Formula  Symmetry  System  Functional  Remark  ΔH_f [eV atom⁻¹]
LaCoIrGe2  I-4m2  -  GAM  doubtful: it includes the strain energy of another functional's geometry  -0.4
CaMgY2  P4/mmm  -  MACE-MPA-0 (machine-learned potential)  -  0.0
SrCuInSe3  Cmcm  -  r2SCAN  -  -1.1
Ba3MgGe2  Ibam  -  MACE-MPA-0 (machine-learned potential)  -  -0.4
ZnHfN2  I-42d  -  r2SCAN+D3(BJ)+SOC  doubtful: it includes the strain energy of another functional's geometry  -1.1
Hf2Ta2V3C7  R3m  -  PBEsol  -  -0.7
Pt2Pd3Zn2  C2/m  -  MACE-MPA-0 (machine-learned potential)  -  -0.3
Pd2Au2Ag3  C2/m  -  r2SCAN+SOC  -  -0.1
Ca2Pd3  Cmce  -  MS-PBEl  doubtful: it includes the strain energy of another functional's geometry  -0.6
Ba2MgAs2  Cmc2_1  -  SCAN+rVV10  doubtful: it includes the strain energy of another functional's geometry  -1.2
MgGa5  C2/m  -  r2SCAN  doubtful: it includes the strain energy of another functional's geometry  0.0
PtS2Cl2  C2/m  isolated sheet, 1-layer-thick film  rVV10  -  -0.5